Formula; Space group; System; Method; Remark; Change in relaxed ideal work of fracture per Be atom (energy at the new surface minus that in the bulk, negative if embrittling) [eV]; Relative change in relaxed W_sep vs. the pure crystal [%]
Cu; Fm-3m; decohesion at a (100) layer of beryllium atoms substituting for copper, 3.92 Be per nm² or 1 per 4 primitive cells of the plane, neutral cell, cut between atomic planes 1.79 Å apart; RPBE on rescaled r²SCAN geometries; the same calculation in r2SCAN missed its lab check; 0.16; 3.7